First-principles data

| crystal | space group | system | functional | remark | result | lab value |
|---|---|---|---|---|---|---|
| W₂Nb(010) surface | Fmmm | film 11.4 angstroms in thickness | DFT (PBE) | - | surface formation energy 2.92 J m-2 | - |
| BiTlS₂ | R3̄m | Bi(Tl)⁰ defect, 28-atom supercell | DFT (PBE) | doubtful | net μ_spin per cell 0.245 μ_B; max. atomic spin moment ms 0.052 μ_B | - |
| monoclinic ZrO₂ | P2₁/c | - | revPBE | doubtful: it includes the strain energy of another functional's geometry | formation energy per atom -3.45 eV/atom | formation enthalpy -1101 kJ/mol, or -3.804 eV/atom (monoclinic) |
| ordered Hf₀.₇₅Zr₀.₂₅N | Pm3̄m | - | PET-OMat-S (machine-learned potential) | - | modulus of rigidity (Hill average) 133.8 GPa; modulus of elasticity (Hill average) 340.9 GPa; largest normal-mode wavenumber at the simulation cell's Brillouin-zone center 496.7 1/cm; energy of mixing ΔE_mix (reference states: HfN and ZrN, both in space group Fm3̄m) 1.206 meV atom⁻¹; Poisson's ratio (Hill) 0.274; longitudinal sound velocity vl (polycrystalline) 5.976 km/s | - |